amorphous HfO2 surface bearing 6.7 OH groups per nm², HfCl4 adsorbed on a full inhibitor layer of 2,2,6,6-tetramethyl-3,5-heptanedione (enol) (bound by Hthd + OH* → C11H19O2* + H2O; 1.7 per nm²), 1.19 nm² cell by r2SCAN+rVV10 (remark: not checked against measurements; one patch of a glass that a learned potential made) => molecular adsorption energy (negative if bound) -0.43 eV
bare Ru(0001), trimethylaluminium adsorbed, 1.01 nm² cell by RPBE//r2SCAN+rVV10 (remark: not checked against measurements) => molecular adsorption energy (negative if bound) -0.29 eV